First-principles data

PBEsol ΔSCF on r2SCAN+rVV10 geometries run on α-cristobalite SiO2(101) with 4.9 single silanols per nm², C atom (in a molecule with no bond to the surface; bonded to H, 2 C and Ru; C-C 1.44 to 1.52 Å, C-Ru 2.16 Å; one of 4 alike) of intact adsorbed (benzene)(1,3-cyclohexadiene)ruthenium, coverage 0.61 per nm² (remark: its lab check passed, but had no case like this) finished: C 1s XPS peak position on a binding-energy scale zeroed at the adsorbate-free surface's vacuum level and calibrated with one measured line = 289.56 eV